Calculated properties

| formula | space group | case | theory | remark | result |
|---|---|---|---|---|---|
| rhombohedral Th2Co17 | R-3m | +1.5% axial strain in the [11-20] direction | CHGNet 0.3.0 (machine-learned potential) | - | strain energy per atom 1.110 meV atom⁻¹; σ (uniaxial, tension positive) 1.732 GPa |
| La2Lu2N3F3 | Pm | -2% biaxial strain in the (001) plane | MACE-MPA-0 (machine-learned potential) | - | strain energy per atom 5.769 meV atom⁻¹; avg. in-plane stress (+ = tension) -2.956 GPa |
| tetragonal Pb2CdSn3Te6 | P4/mmm | -0.5% axial strain in the [110] direction | PBEsol | - | strain energy per atom 0.398 meV atom⁻¹; σ (uniaxial, tension positive) -0.614 GPa |
| TiPBr | P3m1 | -1% biaxial strain in the (0001) plane | MACE-MPA-0+D3(BJ) (machine-learned potential) | - | strain energy per atom 1.209 meV atom⁻¹; avg. in-plane stress (+ = tension) -0.877 GPa |
| monoclinic Zn4S3Te | Cm | -3% biaxial strain parallel to (001), zero out-of-plane strain | Stillinger-Weber (force field) | - | strain energy per atom 26.60 meV atom⁻¹; avg. in-plane stress (+ = tension) -6.883 GPa |
| ferroelectric LiTaO3 | R3c | -0.5% axial strain in the [11-20] direction | CHGNet 0.3.0 (machine-learned potential) | - | strain energy per atom 0.130 meV atom⁻¹; σ (uniaxial, tension positive) -0.754 GPa |
| SnGeF8 | C2/m | +2% uniaxial strain along [010] | PBE+D3(BJ) | - | strain energy per atom 3.745 meV atom⁻¹; σ (uniaxial, tension positive) 4.421 GPa |
| hexagonal SiGe3 | P-6m2 | -1% axial strain in the [1-100] direction | Tersoff (force field) | - | strain energy per atom 0.996 meV atom⁻¹; σ (uniaxial, tension positive) -1.449 GPa |
| tetragonal Zr3TiN4 | P4/mmm | +1.5% biaxial strain parallel to (001), zero out-of-plane strain | PET-MAD-S 1.6 (machine-learned potential) | - | strain energy per atom 9.015 meV atom⁻¹; avg. in-plane stress (+ = tension) 7.977 GPa |
| tetragonal Ta2Si | I4/mcm | +3% biaxial strain parallel to (100), zero out-of-plane strain | PET-OMat-S (machine-learned potential) | - | strain energy per atom 40.76 meV atom⁻¹; avg. in-plane stress (+ = tension) 12.58 GPa |
| hexagonal Nb3VSe6 | P6322 | uniaxially strained by +2.25% along [1-100], zero transverse strain | PET-OMat-S (machine-learned potential) | - | strain energy per atom 4.826 meV atom⁻¹; σ (uniaxial, tension positive) 3.315 GPa |
| rhombohedral Sb | - | biaxially strained by -2% in the (0001) plane | LDA | - | strain energy per atom 7.387 meV atom⁻¹; avg. in-plane stress (+ = tension) -1.730 GPa |
| monoclinic KLaSiS4 | P21/m | +2.4% biaxial strain parallel to (001), zero out-of-plane strain | vdW-DF-C09 | - | strain energy per atom 7.350 meV atom⁻¹; avg. in-plane stress (+ = tension) 1.881 GPa |
| M'-type YTaO4 | - | +1% axial strain in the [010] direction | PET-OMat-S (machine-learned potential) | - | strain energy per atom 0.390 meV atom⁻¹; σ (uniaxial, tension positive) 0.945 GPa |
| monoclinic SiGe | Cm | biaxially strained by -1.6% in the (001) plane | Tersoff (force field) | - | strain energy per atom 6.980 meV atom⁻¹; avg. in-plane stress (+ = tension) -3.354 GPa |
| orthorhombic In4TeSe2S | Fmm2 | -4.5% biaxial strain parallel to (001), zero out-of-plane strain | PET-OMat-S (machine-learned potential) | - | strain energy per atom 25.39 meV atom⁻¹; avg. in-plane stress (+ = tension) -3.430 GPa |
| PbHfO3 | Pbam | -0.5% uniaxial strain along [010] | CHGNet 0.3.0 (machine-learned potential) | - | strain energy per atom 0.179 meV atom⁻¹; σ (uniaxial, tension positive) -0.800 GPa |
| monoclinic In3GaAlSb5 | Cm | +0.5% axial strain in the [100] direction | PBE | - | strain energy per atom 0.171 meV atom⁻¹; σ (uniaxial, tension positive) 0.341 GPa |
| trigonal Cd2STe | P3m1 | biaxially strained by +1.5% in the (0001) plane | Stillinger-Weber (force field) | - | strain energy per atom 3.823 meV atom⁻¹; avg. in-plane stress (+ = tension) 1.401 GPa |
| monoclinic HfTi2O6 | C2 | applied [010]–[100] shear of +4.5% | PBEsol | - | strain energy per atom 2.272 meV atom⁻¹; shear stress τ 0.775 GPa |
| trigonal In2GaP3 | P3m1 | applied [1-100]–[11-20] shear of +3.6% | MACE-MPA-0 (machine-learned potential) | - | strain energy per atom 3.376 meV atom⁻¹; shear stress τ 1.211 GPa |
| rhombohedral SnSi4 | R3m | biaxially strained by -0.75% in the (0001) plane | r2SCAN | - | strain energy per atom 1.515 meV atom⁻¹; avg. in-plane stress (+ = tension) -1.436 GPa |
| monoclinic Zn4AlVO8 | P2/m | +2.4% axial strain in the [001] direction | MACE-MPA-0 (machine-learned potential) | - | strain energy per atom 3.375 meV atom⁻¹; σ (uniaxial, tension positive) 4.261 GPa |
| orthorhombic Hf3ZrN4 | Cmmm | +2% biaxial strain parallel to (001), zero out-of-plane strain | SevenNet-0 (machine-learned potential) | - | strain energy per atom 17.00 meV atom⁻¹; avg. in-plane stress (+ = tension) 11.04 GPa |
| CoNiGeSi | P21 | +1.6% biaxial strain in the (001) plane, other dimensions held | SevenNet-l3i5 (machine-learned potential) | - | strain energy per atom 6.732 meV atom⁻¹; avg. in-plane stress (+ = tension) 5.311 GPa |
| orthorhombic Mo2S3Se | Pmn21 | biaxially strained by +1.5% in the (010) plane | GFN1-xTB (tight binding) | doubtful: it relaxed to a cell whose proportions differ from the given one's by over 8% | strain energy per atom 4.466 meV atom⁻¹; avg. in-plane stress (+ = tension) 2.536 GPa |
| trigonal SrMn2As2 | P-3m1 | biaxially strained by -2% in the (0001) plane | PET-OMat-S (machine-learned potential) | not the ground state | strain energy per atom 3.664 meV atom⁻¹; avg. in-plane stress (+ = tension) -1.479 GPa |
| rhombohedral Ti3C2 | R3m | biaxially strained by +3% in the (0001) plane | PET-OMat-S (machine-learned potential) | - | strain energy per atom 26.27 meV atom⁻¹; avg. in-plane stress (+ = tension) 11.11 GPa |
| monoclinic LuScTa2O8 | Cm | uniaxially strained by -3% along [100], zero transverse strain | PW91 | - | strain energy per atom 10.12 meV atom⁻¹; σ (uniaxial, tension positive) -7.556 GPa |
| CaF2-type CoSi2 | - | applied [110]–[001] shear of +6.75% | PET-MAD-S 1.6 (machine-learned potential) | - | strain energy per atom 15.41 meV atom⁻¹; shear stress τ 6.037 GPa |
| WSeTe | P63mc | +1.5% biaxial strain in the (0001) plane | PBE+D3(BJ) | - | strain energy per atom 5.776 meV atom⁻¹; avg. in-plane stress (+ = tension) 2.746 GPa |
| hexagonal BaVSe3 | - | biaxially strained by +2% in the (0001) plane | PET-OMat-S (machine-learned potential) | - | strain energy per atom 5.014 meV atom⁻¹; avg. in-plane stress (+ = tension) 1.506 GPa |